| crystal | space group | system | functional | distance between Cr and its nearest neighbor O in the 0 charge state [angstrom] |
|---|---|---|---|---|
| PZT 50/50 | R3m, no. 160 | Cr_i defect | r2SCAN | 1.99 |